Computed values

Within PET-OMAD-S (machine-learned potential), monoclinic Pb4CdSe3Te2 in Cm is found to have an isotropic shear modulus μ (Hill approximation) of 22.92 GPa, a VRH Young's modulus of 59.45 GPa, a Poisson's ratio (Voigt–Reuss–Hill average) of 0.297, an isotropic aggregate VP of 3.106 km s⁻¹, a S-wave velocity of the polycrystalline material of 1.670 km s⁻¹ and a Debye temperature from elastic constants of 180.8 K.
monoclinic BaNi2Ga2O7 in C2/c was studied in PBE+U, where its unit-cell parameter a equals 13.80 angstrom, its lattice constant b equals 9.463 angstrom, its unit cell dimension c equals 5.832 angstrom and its cell angle beta (conventional cell) equals 104.8 deg.